Computed values

cubic ZrCo4Au (F-43m, No. 216), aluminum on the cobalt site, 1 in 16 by r²SCAN (remark: doubtful) => net spin magnetisation per cell 22.7 Bohr magnetons
K3LaBr6 (R-3) by r²SCAN => ΔHf -2.2 eV/atom
orthorhombic ordered Hf0.5Zr0.25Ti0.25Si2 (C222, No. 21), neutral hafnium vacancy defect, 24-atom cell by r²SCAN => density of states within about 0.4 eV of the Fermi energy 0.406 states/eV per atom
monoclinic Fe2Hf3Si4 (010) surface (C2/m, No. 12), 5.8 Å film by r²SCAN => density of states within about 0.2 eV of the Fermi energy 0.463 states/eV per atom, spin polarization ratio near the Fermi energy -8.46 %, largest on-site spin moment 2.706 Bohr magnetons
HfAuN, thin film exposing the (010) face, about 10 Å thick (on the ordered crystal's own axes) by r²SCAN => workfunction 4.0 eV
BaIrRhSi2 (I-4m2), (100) surface, 8.2 Å film by r²SCAN => calculated electronic band gap 0.0 eV
tetragonal GaTaO4 (I4_1md, No. 109), tungsten on the tantalum site, 1 in 8 by GGA-PBEsol (remark: doubtful: the result may have an error that comes from the set-up or the analysis) => largest on-site spin moment 0.424 Bohr magnetons
CaTaN2 (R-3m) by r²SCAN => mean atomic volume 12 Å3/atom
cubic Rb2LiCdF6 (Fm-3m, No. 225), neutral fluorine interstitial, 40-atom cell by LDA (remark: doubtful: the average over energy may be far from the value at the Fermi level itself, and can even change the other way) => density of states within about 0.4 eV of the Fermi energy 0.589 states/eV per atom
triclinic Mo2AsS2 (P-1, No. 2), neutral sulfur antisite on the arsenic site, 30-atom cell, from the pure elements by GGA-PBEsol => E_form -0.6 eV
monoclinic Ba4SrCaO6 (C2/m, No. 12) by r²SCAN => ΔHf -2.9 eV/atom
cubic Sr2TiAlO6 (Fm-3m, No. 225), barium on the strontium site, 1 in 8 by r²SCAN+SOC => density of states within about 0.4 eV of the Fermi energy 0.485 states/eV per atom
Al3B5P5As3 (P3m1), Se substituting for P (site 1 of 5), 1 in 15 by GGA-PBEsol => calculated HOMO-LUMO energy gap ΔEHL 0.000 eV
tetragonal HfZrN2O (I4mm, No. 107), neutral oxygen vacancy defect, 25-atom cell, from the pure elements by r²SCAN (remark: doubtful) => E_form 6.6 eV
monoclinic Co4Fe4Pd3PtNi4 (C2/m, No. 12) by GGA-PBEsol => density of states within about 0.4 eV of the Fermi energy 0.923 states/eV per atom, spin polarization ratio near the Fermi energy -61.18 %, largest on-site spin moment 2.824 Bohr magnetons, mixing energy relative to CoFePdNi and CoFePtNi in the P2/m structure -0.475 meV atom⁻¹
monoclinic Mg3Y2Lu2Co2 (P2/m, No. 10) by r²SCAN => avg. distance from Y to its 2 NNs 2.657 Å, avg. distance from Lu to its 2 NNs 2.764 Å